{"compound": "SrSc₄Ni₅ (1 1 0) surface", "space_group": "P4/mmm, No. 123", "system": "film thickness 9.0 Å", "method": "hybrid DFT (HSE06)", "calculated band gap [eV]": 0.00}
{"compound": "Hf4Mn2FeCo5", "space_group": "C2/m", "method": "HISS", "calculated band gap [eV]": 0.00}
{"compound": "Mg₃S₂Se (1 0 0) surface", "space_group": "Immm, No. 71", "system": "film thickness 3.7 Å", "method": "HSE12s", "calculated band gap [eV]": 3.02}
{"compound": "Ti₈Al", "space_group": "I4/mmm, No. 139", "method": "vdW-DF3-opt2", "calculated band gap [eV]": 0.00}